Calculated properties

the reaction SiFI3* → SiI3* + F* on Ni-terminated δ-Ni2Si(100) (axes b < a < c) by rev-vdW-DF2 (remark: not checked against measurements) → ΔE$_{rxn}$ (species adsorbed separately) -0.69 eV
dissociation step *CCHCC → *CHC + *C2 on the (110) facet of Mo by optB88-vdW//rev-vdW-DF2 (remark: not checked against measurements) → ΔE$_{rxn}$ (species adsorbed separately) -1.03 eV
a-SiO$_2$ (4.1 OH/nm²), reaction O-H* + Ru(tmm)(CO)3 → O-Ru(CO)3(tmm·H)* (Ru(tmm)(CO)3 = tricarbonyl(trimethylenemethane)ruthenium) at a full inhibitor layer of trimethoxy(phenyl)silane (bound by SiPh(OMe)3 + H* → SiC8H11O2* + CH4O; 2.1 per nm²), less one molecule per cell,, slab cell with a surface area of 1.45 nm² by ωB97M-V//r2SCAN+rVV10 (remark: not checked against measurements; one patch of a glass that a learned potential made; the reference layer relaxed to a lower form; the slab has a lower form) → energy change of reaction from isolated reactants to adsorbed products -0.78 eV
formation of Mo(NH)F* and HF* from Mo(HF)(NH)F* on the Mo/N-terminated (001) facet of β-phase Mo$_2$N by rev-vdW-DF2 (remark: this method puts whole depositions too far uphill) → ΔE$_{rxn}$ (species adsorbed separately) -0.07 eV
W(110) bearing 8.0 terrace F per nm², etch step *WF4 + *F → WF5(g) (the W is an adatom, and takes F from the terrace), A = 1.13 nm² per surface cell by r2SCAN+rVV10 (remark: not checked against measurements; the open-shell product is less sure) → net reaction energy after product desorption 4.64 eV, E$_{des}$(product) 4.01 eV
decomposition step of surface-bound cyclic CCH$_2$CH$_2$CHCCHCH$_2$CH to cyclic CCCH$_2$CH$_2$CCHCH$_2$CH plus adsorbed H on Ir(111) by optB88-vdW//rev-vdW-DF2 (remark: not checked against measurements) → ΔE$_{rxn}$ (species adsorbed separately) -0.24 eV
the reaction O2* → 2 O* on Ru(0001) precovered with 1.3 chd per nm², 1.59 nm² cell, chd: 1,3-cyclohexadiene by rev-vdW-DF2 (remark: not checked against measurements; an adsorbed state may be short-lived; the search may have missed a lower arrangement of the layer) → ΔE$_{rxn}$ (species adsorbed separately) -3.75 eV
borosilicate glass with four B to 15 Si (modelled as Si30B8O72), reaction Si-O + HF → Si-F + H-O of one molecule with one Si-O bond, mean over 3 typical bonds by rev-vdW-DF2 on r2SCAN+rVV10 geometries (remark: the same calculation in r2SCAN+rVV10 missed its lab check on reaction energies; the glass is a bond-switching model) → reaction energy ΔE referenced to the isolated molecule and the bare glass, negative if favorable 0.20 eV
the reaction CCCC(C)O* → CCCCC* + O* on Al-terminated θ-CuAl2(001) by r2SCAN+rVV10//rev-vdW-DF2 (remark: not checked against measurements; the surface itself rearranges) → ΔE$_{rxn}$ (species adsorbed separately) -1.53 eV
the reaction Rh(PF3)* → Rh* + PF3* on Rh(211) by rev-vdW-DF2 (remark: this method puts whole depositions too far uphill) → ΔE$_{rxn}$ (species adsorbed separately) -0.07 eV
CH$_3$NCH(ads) → CH$_3$N(ads) + CH(ads) on C54-phase TiSi$_2$(111) with Si termination by r2SCAN+rVV10//rev-vdW-DF2 (remark: not checked against measurements) → ΔE$_{rxn}$ (species adsorbed separately) -0.42 eV
Ti(NH$_3$)I$_2$* → Ti(NH$_2$)I$_2$* + H* on N/Ti-terminated TiN(100) by r2SCAN+rVV10//rev-vdW-DF2 (remark: this method puts whole depositions too far uphill) → ΔE$_{rxn}$ (species adsorbed separately) -0.64 eV
CH$_3$CH(CH$_3$)OH* dissociation to CH$_3$CH(CH$_2$)OH* + H* at the (0001) surface of cobalt by optB88-vdW//rev-vdW-DF2 (remark: not checked against measurements) → ΔE$_{rxn}$ (species adsorbed separately) 0.23 eV
the reaction Ni(dmap)2* + H* → Ni(dmap)* + Hdmap* on Al/Ni-terminated NiAl(110), Hdmap: 1-dimethylamino-2-propanol, dmap: 1-dimethylamino-2-propoxide by RPBE//rev-vdW-DF2 (remark: this method puts whole depositions too far uphill) → ΔE$_{rxn}$ (species adsorbed separately) -0.94 eV
reaction Ti(CH3)Cp2* → TiCp2* + CH3* on Al-terminated Al3Ti(110) by optB88-vdW//rev-vdW-DF2 (remark: this method puts whole depositions too far uphill; a bond is so stretched that an adsorbate may be little more than its pieces) → ΔE$_{rxn}$ (species adsorbed separately) 0.24 eV
surface reaction Ni(CH$_3$C(O)CHC(CH$_2$)O)_ads → Ni_ads + CH$_3$C(O)CHC(CH$_2$)O_ads on Ni(111) by rev-vdW-DF2 (remark: this method puts whole depositions too far uphill) → ΔE$_{rxn}$ (species adsorbed separately) 0.57 eV
hydroxylated m-ZrO$_2$(-111) surface (4.5 bridging OH/nm²), reaction O-H* + HfCp(NMe2)3 → O-Hf(NMe2)3* + CpH (HfCp(NMe2)3 = (cyclopentadienyl)tris(dimethylamido)hafnium), slab cell with a surface area of 1.33 nm² by HSE06-D3(BJ)//r2SCAN+rVV10 (remark: not checked against measurements; other bonds change too) → energy change of reaction from isolated reactants to adsorbed products -3.38 eV, overall energy change of reaction from isolated reactants to isolated products -2.70 eV, energy of desorption of the volatile product 0.69 eV
clean Ge$_{0.875}$Sn$_{0.125}$(001)-(2×1) at the in-plane lattice constant of Ge (−1.9% strain), reaction BH3(g) → BH2* + H* (dissociative adsorption) at the two atoms of one dimer (bare Ge and bare Ge), lateral cell area of 2.56 nm² by rev-vdW-DF2//r2SCAN+rVV10 (remark: not checked against measurements; one random arrangement of the alloy; other bonds change too) → reaction energy with the separated reactants as the zero of energy, to the product -1.14 eV
reaction H$_2$* + F* → HF* + H* on Al-terminated Al$_3$Ta(110) by rev-vdW-DF2 (remark: not checked against measurements) → ΔE$_{rxn}$ (species adsorbed separately) 1.51 eV
the reaction Sc(Cp)* → Sc(cyclo[CCHCHCHCH])* + H* on Al/Sc-terminated Al3Sc(111) precovered with 13.8 Al per nm², 1.16 nm² cell by RPBE//rev-vdW-DF2 (remark: this method puts whole depositions too far uphill; the surface itself rearranges) → ΔE$_{rxn}$ (species adsorbed separately) 0.66 eV
amorphous Al2O3 with 7.2 OH per nm², reaction SnCl4 → SnCl3* + Cl*, 1.11 nm² cell by HSE06-D3(BJ)//r2SCAN+rVV10 (remark: not checked against measurements; one patch of a glass that a learned potential made; other bonds change too; the slab has a lower form) → energy change of reaction from isolated reactants to adsorbed products -1.17 eV
a-HfO$_2$ (6.7 OH/nm²), reaction O-H* + AlMe2(OiPr) → O-AlMe2* + iPrOH (AlMe2(OiPr) = isopropoxodimethylaluminium), slab cell with a surface area of 1.19 nm² by optB88-vdW//r2SCAN+rVV10 (remark: not checked against measurements; one patch of a glass that a learned potential made) → energy change of reaction from isolated reactants to adsorbed products -2.21 eV, overall energy change of reaction from isolated reactants to isolated products -1.57 eV, energy of desorption of the volatile product 0.64 eV
a-InGaZnO$_4$ (6.9 OH/nm²), reaction O-H* + Ru(tmm)(CO)3 → O-Ru(CO)3(tmm·H)* (Ru(tmm)(CO)3 = tricarbonyl(trimethylenemethane)ruthenium) at a full inhibitor layer of (dimethylamino)trimethylsilane (bound by SiMe3(NMe2) + H* → SiC3H9* + C2H7N; 3.4 per nm²), less one molecule per cell,, slab cell with a surface area of 1.16 nm² by HSE06-D3(BJ)//r2SCAN+rVV10 (remark: not checked against measurements; one patch of a glass that a learned potential made; the slab has a lower form) → energy change of reaction from isolated reactants to adsorbed products 1.38 eV
Si(001)-(2×1):H surface with SB steps of the nonrebonded type, bare only at the reaction site, reaction GeH3* + H* → GeH2* + H2(g) (elimination from an adsorbed fragment; the group's H leaves with the other site's H) at two neighbouring atoms of a step's edge (Si-GeH3 and Si-H), lateral cell area of 4.73 nm² by HSE06-D3(BJ)//r2SCAN+rVV10 (remark: not checked against measurements) → ΔE$_r$ at the best site identified, products at infinite separation 1.03 eV